DFT results

PBEsol on r²SCAN+rVV10 geometries predicts that a free-standing (10-10) La₂O₃ slab (hexagonal, P-3m1) comprising 4 cation layers (indexing cell 3.9 × 3.9 × 6.1 Å, surface cell 2×1, H₂O coverage per face: 5 per 48 Å²) (remark: the same calculation in r2SCAN+rVV10 missed its lab check) has an E_surf (mean of both faces, relative to the crystal and free H2O at 0 K) of -1.0 J/m^2.
r²SCAN+rVV10 predicts that a free-standing ZrO₂ slab (parent phase: antipolar orthorhombic Pbca, orientation: (211), cation layers: 5) (indices based on a 10.1 × 5.3 × 5.1 Å unit cell, F substituted for 4 O per 91 Å² on each face, 2 F per O removed) (remark: not checked against measurements) has an E_surf (mean of both faces, relative to the crystal and free HF and H2O at 0 K) of -0.1 J/m^2, an energy with respect to the bulk monoclinic (P21/c) phase and isolated HF and H₂O molecules at 0 K of -12.7 meV per cation, an energy of the uncleaved crystal above the bulk monoclinic phase (space group P21/c) of 21.0 meV per cation, a formation energy of the F-substituted slab from the clean slab and HF with loss of H₂O, per O replaced by 2 F (negative if favourable) of -2.279 eV, an absolute difference in E_vac between the top and bottom surfaces of 0.00 eV and an ionization energy shift with respect to the bare film (referenced to the bulk band edge, average of both faces) of 0.86 eV.
PBEsol on r²SCAN+rVV10 geometries predicts that a substrate-free HfO₂ film with a thickness of 6 cation layers, cut parallel to the (010) plane of the polar Pca21 crystal (polar direction c, strained -3% along both in-plane directions, no surface passivation) (remark: not checked against measurements; it may have no barrier to the lower form; only metastable) has an E_surf (mean of both faces, relative to the equally strained crystal) of 2.0 J/m^2, an excess energy over the strain-free bulk monoclinic polymorph (P21/c) of 652.6 meV per cation and an absolute difference in E_vac between the top and bottom surfaces of 0.00 eV.
PBEsol on r²SCAN+rVV10 geometries gives a substrate-free Hf₀.₅Zr₀.₅O₂ film 5 cation layers thick, cut parallel to the (101) plane of the tetragonal P42/nmc crystal (indices based on a 3.6 × 3.6 × 5.2 Å unit cell, alternating Hf/Zr layers, 4 extra O (peroxo) per 45 Å² on each side) (remark: not checked against measurements; it may have no barrier to the lower form; only metastable) an E_surf (mean of both faces, relative to the crystal and free O2 at 0 K) of 1.8 J/m^2, a relative energy (references: bulk monoclinic P21/c and free O₂, 0 K) of 603.1 meV per cation and an absolute difference in E_vac between the top and bottom surfaces of 0.06 eV.